Calculated properties

When the reaction Ir(MeCp)(cod)* → Ir(cyclo[C(CH2)CHCHCHCH])(cod)* + H* on Ir(211) precovered with 7.7 CO per nm² (1.82 nm² cell, cod: 1,5-cyclooctadiene) is calculated with harmonic transition-state theory on RPBE//rev-vdW-DF2 (remark: any barrier to entering the layer is left out; may be too fast, as any rise to the separated fragments isn't counted), the log₁₀ of the reaction probability per gas-surface collision at 300 °C, without blocking by the layer is -24.2. When the reaction Ru(PhEt)(chd)* → Ru(cyclo[CH2CHCHCHCHCH])(PhEt)* + H* on Ru(10-15) precovered with 11.8 H per nm² (1.69 nm² cell, PhEt: ethylbenzene, chd: 1,3-cyclohexadiene) is calculated with harmonic transition-state theory on RPBE//rev-vdW-DF2 (remark: the barrier may be too low, as DFT didn't follow the whole path; any barrier to entering the layer is left out; may be too fast, as any rise to the separated fragments isn't counted), the log₁₀ of the reaction probability per gas-surface collision at 300 °C, without blocking by the layer is -7.9.